Compound  Symmetry  Method  Remark  Result
NiAuAgSb  P3m1  HSE06  -  lowest Γ-point phonon frequency excluding acoustic modes (imaginary reported as negative) 14.62 cm⁻¹
PtCdF₆  P3̄1c  r²SCAN+rVV10  doubtful: it includes the strain energy of another functional's geometry  ΔEf -1.93 eV/atom